According to PBEsol, a (110) slab of cubic AcOH [F-43m] (6.2 Å film) has an electron affinity of 0.95 eV.